When ZrIn2I6 (R-3) is calculated with rVV10, the Voigt–Reuss–Hill shear modulus is 5.61 GPa, the Young's modulus E in the Hill approximation is 15.05 GPa, the second-order elastic constant C11 is 24.58 GPa, the second-order elastic constant C12 is 13.95 GPa and the second-order elastic constant C13 is 11.16 GPa.